DFT results

Q: What does HSE06-D3(BJ)//r2SCAN+rVV10 give for the etch step (*O)SiF3 + HF(g) + NH3(g) → *OH + NH3(g) + SiF4(g) (HF breaking the last Si-O back bond, with NH3 as the proton's relay; once the site has reacted with 2 HF) on a-SiO2 with 4.1 OH/nm² (one Si at the site coordinated before the step to F at 1.56, 1.57 and 1.57 Å and O at 1.60 Å, 1.45 nm² simulation cell) (remark: r2SCAN+rVV10 missed its lab check on barriers; one patch of a glass that a learned potential made; one site of one small amorphous model; the surface is metastable, as it has a lower form)?
A: The forward barrier measured from an intermediate is 0.54 eV, the relative energy of the transition state, with the separated reactants as zero is -0.94 eV, the activation energy of the reverse reaction, measured from an intermediate is 0.54 eV and the max_(i<j) (Ej − Ei) along the reaction path, including desorption is 1.31 eV.